## CrO2 (space group R3m, rhombohedral)
PBEsol+DMFT results
largest lasting moment of a d shell in the paramagnet: 0.000 μB
largest instantaneous moment of a d shell: 1.758 μB

## VNiSi (space group Pnma, orthorhombic), -2.4% uniaxial deformation along [001]
PBEsol+DMFT results
largest lasting moment of a d shell in the paramagnet: 0.378 μB
largest instantaneous moment of a d shell: 1.933 μB
mass enhancement of the quasiparticles: 1.375

## Mn3N (space group P6_322, hexagonal), -0.8% isotropic strain within the (10-10) plane
PBEsol+DMFT results
largest lasting moment of a d shell in the paramagnet: 3.085 μB
largest instantaneous moment of a d shell: 3.385 μB

## ZrFePd2 (space group I4/mmm, tetragonal)
PBEsol+DMFT results
largest lasting moment of a d shell in the paramagnet: 2.378 μB
largest instantaneous moment of a d shell: 2.607 μB